With r2SCAN, we obtain for In6Ca13F43 (space group No. 146) a states at the Fermi level of 0.11 per eV per atom. Calculations on Sn4NiSr (space group No. 63) with r2SCAN yield an electrons per atom (filled shells, Ni 3d) of 9.0, a band centre from the Fermi level (filled shells, Ni 3d) of -2.08 eV, an electrons per atom (filled shells, Sn 5s) of 1.6, a band centre from the Fermi level (filled shells, Sn 5s) of -7.19 eV, an electrons per atom (filled shells, Sn 5p) of 2.8 and a band centre from the Fermi level (filled shells, Sn 5p) of -3.17 eV. With r²SCAN+rVV10, we obtain for AuSb2S2 (space group No. 11) an elastic constant (C44) of 29.6 GPa, an elastic constant (C55) of 7.4 GPa, an elastic constant (C66) of 12.7 GPa, an elastic constant (C15) of 3.4 GPa, an elastic constant (C25) of 12.3 GPa and an elastic constant (C35) of 13.5 GPa. With r²SCAN+rVV10, we obtain for CdPrCsTe3 (space group No. 63) an electrons per atom (filled shells, Cs 5p) of 6.0, a band centre from the valence band top (filled shells, Cs 5p) of -8.36 eV, an electrons per atom (filled shells, Pr 5d) of 1.9, an electrons per atom (filled shells, Cd 4d) of 10, a band centre from the valence band top (filled shells, Cd 4d) of -8.44 eV and an electrons per atom (filled shells, Te 5s) of 1.8. Calculations on Nb13NaO33 (space group No. 12) with r2SCAN yield a volume of 14.1 Å³ per atom. With r2SCAN, we obtain for SnGa3Y2 (space group No. 25) a reflectance (450 nm) of 49 %, a reflectance (550 nm) of 60 %, a reflectance (633 nm) of 64 % and a reflectance (650 nm) of 63 %. With HSE06, we obtain for InMgYTe3 (space group No. 63) a calculated least direct gap of 1.84 eV, a calculated band gap with spin-orbit coupling of 1.52 eV and a calculated least direct gap with spin-orbit coupling of 1.74 eV. With HSE06, we obtain for InMnCsCl6 (space group No. 149) a calculated least direct gap of 4.33 eV. With r²SCAN+U, we obtain for Ni2LuO4 (space group No. 227) an energy of formation of -1.97 eV per atom. Calculations on IrRh3Ni2 (space group No. 123) with r2SCAN yield a states at Fermi level with spin-orbit coupling of 1.04 per eV per atom and a cohesive energy with spin-orbit coupling of 5.19 eV/atom. With r2SCAN, we obtain for CuTbSb2 (space group No. 129) an absorption of a small sphere in water (400 to 700 nm) of 13 μm²/μm³ and an absorption of a small sphere in water (700 to 1350 nm) of 6.0 μm²/μm³. Calculations on InNi5 (space group No. 65) with r2SCAN yield an elastic constant (C44) of 111 GPa, an elastic constant (C55) of 114 GPa and an elastic constant (C66) of 102 GPa. With r2SCAN, we obtain for Ba10Ge7O3 (space group No. 187) a colour CIELAB (L*) of 64, a colour CIELAB (a*) of -5, a colour CIELAB (b*) of -2 and a colour CIELAB (C*) of 6. Calculations on Pt6Pd2LaCaB2 (space group No. 191) with r2SCAN yield a quadrupole coupling size (La) of 55.1 MHz, a highest NQR line (La) of 11.8 MHz, a field gradient Vzz (Pd) of -8.92 ×10²¹ V/m², a field gradient's asymmetry (Pd) of 0.00, a quadrupole coupling size (Pd) of 142 MHz and a highest NQR line (Pd) of 42.7 MHz. Calculations on ZnGe2P (space group No. 25) with r2SCAN yield a states at the Fermi level per eV per atom of its element (Zn 3d) of 0.014, a states at the Fermi level per eV per atom of its element (Ge 4s) of 0.012, a states at the Fermi level per eV per atom of its element (Ge 4p) of 0.20 and a states at the Fermi level per eV per atom of its element (P 3p) of 0.17. Calculations on Cs2SO4 (space group No. 62) with r2SCAN yield an electron mass (along a) of 0.43 m_e, an electron mass (along c) of 0.44 m_e and an electron mass (along b) of 0.45 m_e. Calculations on NbHfTe4 (space group No. 164) with HSE06 yield a calculated band gap of 0.00 eV. Calculations on ErNd2Tl3Se6 (space group No. 12) with r²SCAN+rVV10 yield a nearest neighbours (Er–Se) of 2.85 Å, a nearest neighbours (Nd–Se) of 2.95 Å and a nearest neighbours (Tl–Se) of 3.27 Å. Calculations on YFeGa (space group C2/m) with r2SCAN yield a magnon bandwidth of 448 meV. With r2SCAN, we obtain for Au3Ba2Ge (space group No. 25) a states at Fermi level with spin-orbit coupling of 0.50 per eV per atom. With r2SCAN, we obtain for Cr4WSc (space group No. 216) a volume of 13.6 Å³ per atom. Calculations on Ni5Si2P3 (space group Pbca) with r2SCAN yield a colour CIELAB (L*) of 78, a colour CIELAB (a*) of 0.00, a colour CIELAB (b*) of 4 and a colour CIELAB (C*) of 4. With r2SCAN, we obtain for AlLiK2Cl6 (space group No. 225) an electrons per atom (filled shells, K 3p) of 6.0, a band centre from the valence band top (filled shells, K 3p) of -11.66 eV, an electrons per atom (filled shells, Al 3p) of 1.6, an electrons per atom (filled shells, Cl 3p) of 5.6 and a band centre from the valence band top (filled shells, Cl 3p) of -1.60 eV. With r2SCAN, we obtain for ordered Mg0.5Zn0.5Ga7 (space group No. 65) an interband ε2 (3 eV) of 4.9 and an interband ε2 (5 eV) of 1.0. With r2SCAN, we obtain for Ni2Ca3 (space group No. 148) an interband ε2 (0.5 eV) of 61, an interband ε2 (0.75 eV) of 44, an interband ε2 (1 eV) of 31, an interband ε2 (1.25 eV) of 25, an interband ε2 (1.5 eV) of 19 and an interband ε2 (2 eV) of 14. Calculations on C8H16Cu4I4S4 (space group No. 85) with r²SCAN+rVV10 yield a hole mass (in the ab plane) of 6.8 m_e and a hole mass (along c) of 1.3 m_e. With r2SCAN, we obtain for Y5PS5 (space group C2/m) an elastic constant (C11) of 148 GPa, an elastic constant (C12) of 28.3 GPa, an elastic constant (C13) of 46.2 GPa, an elastic constant (C22) of 205 GPa, an elastic constant (C23) of 28.4 GPa and an elastic constant (C33) of 158 GPa. With HSE06, we obtain for NiBi2O6 (space group No. 58) a sizes of the largest moments within atomic spheres (Ni) of 1.68 μB. Calculations on Ga2Au7Ag (space group No. 139) with r2SCAN yield an elastic constant (C11) of 137 GPa, an elastic constant (C12) of 114 GPa, an elastic constant (C13) of 120 GPa, an elastic constant (C33) of 120 GPa, an elastic constant (C44) of 33.2 GPa and an elastic constant (C66) of 10.7 GPa. Calculations on Mg2BaSi2 (space group No. 129) with r2SCAN yield a states at the Fermi level per eV per atom of its element (Ba 5d) of 0.14 and a states at the Fermi level per eV per atom of its element (Si 3p) of 0.29. With HSE06, we obtain for BiAcCaTe (space group No. 160) a calculated least direct gap of 1.45 eV, a calculated band gap with spin-orbit coupling of 0.28 eV and a calculated least direct gap with spin-orbit coupling of 1.02 eV. With r2SCAN, we obtain for Sr3Si4 (space group No. 71) a wavelength (dip in reflectance) of 670 nm and a reflectance (dip in reflectance) of 25 %.